With LDA, we obtain for hexagonal BiNiPd (P-62m, #189) (remark: doubtful) an electronic density of states near the Fermi level (within about 0.2 eV) of 0.452 states/eV per atom.